Calculated properties

compound  symmetry  system  theory  remark  result
C1 Ge3 Te4 Y8  R-3m  arsenic on the germanium site, 1 in every 6 substituted  HSE06 hybrid DFT  -  calculated ε(lowest unoccupied) − ε(highest occupied) 0.000 eV
Ga4AlAs4Sb  R3m  Zn substituting for Al, 1 in 4  vdW-DF2  -  calculated ε(lowest unoccupied) − ε(highest occupied) 0.000 eV
As8 Sc3 Y5  R-3m  -  MN12-SX  -  calculated ε(lowest unoccupied) − ε(highest occupied) 0.199 eV
Cd1 Cl6 In1 Ti1  P312  -  SCAN0  -  calculated ε(lowest unoccupied) − ε(highest occupied) 3.703 eV; largest single-site spin moment (m_max) 0.909 Bohr magnetons
Mo1 N3 Y1  C2/c  tantalum on the molybdenum site, 1 in every 8 substituted  DSH  -  calculated ε(lowest unoccupied) − ε(highest occupied) 1.685 eV; net spin magnetic moment per cell 1 Bohr magnetons; largest single-site spin moment (m_max) 0.637 Bohr magnetons
Ga3 In3 P1 Sb5  Cm  lead on the indium site (next to 1 P and 3 Sb), 1 in every 9 substituted  HSE06 hybrid DFT  -  calculated ε(lowest unoccupied) − ε(highest occupied) 0.000 eV
N1 O2 Sr1 Ta1  I4cm  carbon on the nitrogen site, 1 in every 8 substituted  HSE06 hybrid DFT  -  calculated ε(lowest unoccupied) − ε(highest occupied) 1.243 eV; net spin magnetic moment per cell 1 Bohr magnetons; largest single-site spin moment (m_max) 0.464 Bohr magnetons
Cd4 Hg3 Se3 Te4  Cm  -  DFT-LDA  -  calculated ε(lowest unoccupied) − ε(highest occupied) 0.000 eV
pyrite-type palladium dinitride  -  -  r2SCAN meta-GGA  -  calculated ε(lowest unoccupied) − ε(highest occupied) 0.053 eV
Cd1 Cs1 Hg1 Rb1 Sb2  P3m1  gallium on the mercury site, 1 in every 4 substituted  HSE06 hybrid DFT  -  calculated ε(lowest unoccupied) − ε(highest occupied) 0.000 eV
wurtzite gallium monophosphide  -  rhenium on the gallium site, 5.56% Re-doped  DFT-LDA  -  calculated ε(lowest unoccupied) − ε(highest occupied) 0.115 eV
Nb8As3P5  Amm2  neutral Nb vacancy (site 6 of 6), 32-atom cell  LAK  -  calculated ε(lowest unoccupied) − ε(highest occupied) 0.000 eV
As3 In4 N1  P-4m2  neutral indium monovacancy (next to 4 As), periodic cell with 32 atoms  DFT (PBEsol)  -  calculated ε(lowest unoccupied) − ε(highest occupied) 0.000 eV
Ge5 Sn1  P63mc  arsenic on the germanium site (site 4 of 5), 1 in every 40 substituted  DFT (PBEsol)  doubtful: the moment doesn't fit the electron count, so bands are partly filled on this k-mesh  calculated ε(lowest unoccupied) − ε(highest occupied) 0.000 eV
Na2PtTe2  Cmc21  As substituting for Te (5-fold site), 1 in 12  DD-PBE0  -  calculated ε(lowest unoccupied) − ε(highest occupied) 0.561 eV; net spin magnetic moment per cell 1 Bohr magnetons; largest single-site spin moment (m_max) 0.277 Bohr magnetons
As2 Br2 Mo1 W1  P3m1  neutral arsenic monovacancy (next to 3 Mo), periodic cell with 24 atoms  HSE06+D3(BJ)  doubtful: the moment doesn't fit the electron count, so bands are partly filled on this k-mesh  calculated ε(lowest unoccupied) − ε(highest occupied) 0.000 eV; net spin magnetic moment per cell 1.5 Bohr magnetons; largest single-site spin moment (m_max) 0.569 Bohr magnetons